DFT results

Q: What does DFT-r2SCAN give for MgLa2SiO6 [I4/m, tetragonal]?
A: The minimum optical phonon frequency ω_min at the Γ point (imaginary modes negative) is -37.72 cm-1, the mean clamped-ion dielectric constant is 4.372, the long-wavelength refractive index n_∞ averaged over polarisation directions is 2.091 and the linear birefringence (e-ray index minus o-ray index) is 0.030.

Q: What does DFT-r2SCAN give for RuCuGa2 [P4/mmm]?
A: The cell volume per atom is 13.3 Å³ per atom.

Q: What does DFT (LDA) give for CdZn5S5Se [P3m1]?
A: The ΔH_f is -0.78 eV/atom.

Q: What does DFT-r2SCAN give for Sr4Au2AsP [P2/m, monoclinic] (remark: doubtful)?
A: The hole eff. mass (directional harmonic avg.) is 0.719 m₀.

Task: estimate the DFT-HSE06 result for In5GaP6 [P31m].
Answer: calculated energy band gap 1.53 eV

Task: estimate the DSH result for PbCl2 [P2_1/m, monoclinic] ((100) plane strained biaxially by +1.5%).
Answer: calculated minimum vertical band gap 5.724 eV
When unstrained PbCl2 (orthorhombic, Pnma) is measured, the band gap is 4.88 eV (298 K).

Q: What does MACE-MPA-0 (machine-learned potential) give for Ti3Cu4 [I4/mmm, tetragonal] (uniaxial strain ∥ [001]: -0.5%) (remark: without LO-TO splitting)?
A: The ω_max(Γ) is 286 cm-1.

Task: estimate the vdW-DF-C09 result for Cd3HgZn2Te6 [P3m1, trigonal].
Answer: ΔH_f -0.24 eV/atom

Q: What does DFT-r2SCAN give for Al4N3As [Pmm2, orthorhombic] (remark: without LO-TO splitting)?
A: The ω_max(Γ) is 682 cm-1.

Q: What does DFT (LDA) give for VMn3Sn2C2 [P3m1, trigonal]?
A: The total magnetic moment per atom is 0.74 Bohr magnetons per atom.

Task: estimate the DFT-PBEsol result for MoRu2Al [P4/mmm, tetragonal].
Answer: elastic-constant Debye temperature T_D 504.9 K

Task: estimate the MS0 result for Nb2TaMo [Fm-3m, cubic].
Answer: cell volume per atom 17.0 Å³ per atom

Q: What does DFT-PBEsol give for Mg2AlNbO6 [Fm-3m, cubic]?
A: The largest normal-mode wavenumber at the simulation cell's Brillouin-zone center is 945.7 cm-1 and the optical transition energy (median) is 6.313 eV.

Task: estimate the DFT-r2SCAN result for GeSi3 [R3m, rhombohedral].
Answer: calculated energy band gap 0.73 eV

Q: What does DFT-PBEsol give for ScGeNO2 [Imma, orthorhombic]?
A: The ΔH_f is -1.80 eV/atom.

Task: estimate the AM05 result for BaBi2Al2O7 [R32, rhombohedral] (remark: without LO-TO splitting).
Answer: ω_max(Γ) 917 cm-1

Task: estimate the DFT-HSE06 result for Nb2Co [I4/mcm, tetragonal] ((110) plane strained biaxially by +3%).
Answer: calculated energy band gap 0.00 eV

Task: estimate the DFT (LDA) result for InAlS3 [Cmc2_1, orthorhombic].
Answer: electron band mass 0.27 m₀

Q: What does DFT-r2SCAN give for Ba2SrS3 [Immm, orthorhombic]?
A: The hole eff. mass (directional harmonic avg.) is 0.610 m₀.

Task: estimate the DFT-r2SCAN result for Sr4YSc7O16 [Pm, monoclinic] (at 2 GPa).
Answer: minimum optical phonon frequency ω_min at the Γ point (imaginary modes negative) 91.76 cm-1, mean clamped-ion dielectric constant 4.153 and long-wavelength refractive index n_∞ averaged over polarisation directions 2.038

Task: estimate the PET-OMat-S (machine-learned potential) result for Sc3SeP2 [Immm, orthorhombic].
Answer: ΔH_f -1.61 eV/atom

Task: estimate the DFT-PBEsol result for Ti2PtSi2 [P4/mbm, tetragonal] (remark: doubtful).
Answer: basal-plane ρ_e-ph at room temperature 88.21 μΩ cm, phonon-limited resistivity along the c axis at room temperature 128.4 μΩ cm, electron-phonon coupling constant λ 0.396 and electron mean free path at room temperature 3.092 nm

Task: estimate the MACE-MPA-0 (machine-learned potential) result for ZrHfNi2Ge4 [P4mm].
Answer: minimum optical phonon frequency ω_min at the Γ point (imaginary modes negative) 88.14 cm-1

Task: estimate the DFT-PBEsol result for orthorhombic KCN [Pmmn, orthorhombic].
Answer: cell volume per atom 22.2 Å³ per atom